ωB97M-V/SMD//B3LYP-D4 gives the intermediate in the aqueous cleavage of the Ti-N bond of Ti(OH)3-NHTi(OH)3 (a cluster model of the oxidised surface of a nitride of Ti) by Cl⁻ (3 further explicit waters, etchant at 1 mol/L, a path on which the metal first binds the new group; at this point: with the bond whole and a new group other than water on the metal) a WBI of the Ti–N bond to the leaving group of 0.50, an IAO atomic charge at the Ti centre of 1.30 e, an IAO charge on the leaving N of -0.96 e and a Ti-Cl Wiberg bond order (new bond) of 0.54.